Computed values

As measured, TiO2 (brookite, Pbca) has a mean surface energy of 1 J/m² (calorimetry). DFT (r2SCAN) gives the (010) surface of brookite TiO2 (Pbca) (4.6 Å film) (remark: doubtful: it includes the strain energy of another functional's geometry) a surface energy of 0.89 J/m².
DFT (r2SCAN) gives the (110) face of RuNiAl₂ intermetallic (P4/mmm) (4.2 Å thick layer) (remark: doubtful: it includes the strain energy of another functional's geometry) a surface energy of 2.27 J/m².
PET-OMat-S (machine-learned potential) predicts that antifluorite K₂Se (111) (17.2 Å thick layer) has a surface energy of 0.16 J/m².
DFT-PBEsol gives the (001) face of Ni₃Sn₄ intermetallic (C2/m) (15.0 Å thick layer) a surface energy of 1.09 J/m².
DFT-PBEsol predicts that the (110) face of TiNbRu₂ intermetallic (P4/mmm) (8.7 Å thick layer) (remark: doubtful: it includes the strain energy of another functional's geometry) has a surface energy of 2.59 J/m².
DFT-PBE predicts that the (001) surface of C49 HfSi2 (Cmcm) (7.3 Å film) has a surface energy of 1.49 J/m².
DFT-PBEsol predicts that the (010) face of magnesium zinc cadmium telluride Mg₃ZnCd₂Te₆ (Cm) (6.8 Å thick layer) has a surface energy of 0.35 J/m².
PET-OMat-S (machine-learned potential) gives the (11-20) face of MnCo intermetallic (P-6m2) (3.7 Å thick layer) a surface energy of 2.80 J/m².
PET-OMAD-S+D3(BJ) (machine-learned potential) gives the (110) surface of rock-salt SrS (Fm-3m) (10.7 Å film) a surface energy of 1.19 J/m².
DFT-PBEsol gives the (100) face of tungsten titanium oxide WTiO₄ (Imm2) (8.0 Å thick layer) a surface energy of 0.60 J/m².
PET-OMat-S (machine-learned potential) predicts that V₂CO (11-20) (R-3m) (7.3 Å thick layer) has a surface energy of 2.00 J/m².
BLYP gives 2H-AlN (10-10) (10.8 Å thick layer) (remark: doubtful: it includes the strain energy of another functional's geometry) a surface energy of 2.21 J/m².